{"formula": "reaction cyclo[CH(Si)CHCHCHCH]* → (Cp)* + Si* on Si-terminated hexagonal MoSi2(10-11)", "xc": "r2SCAN+rVV10//rev-vdW-DF2", "remark": "the same calculation in rev-vdW-DF2 missed its lab check", "E_a from the adsorbed reactant [eV]": 1.34}
{"formula": "SiF2I(a) → SiFI(a) + F(a) on the (110) face of CsCl-prototype RuSi terminated by both Ru and Si", "xc": "r2SCAN+rVV10//rev-vdW-DF2", "remark": "the same calculation in rev-vdW-DF2 missed its lab check", "E_a from the adsorbed reactant [eV]": 1.41}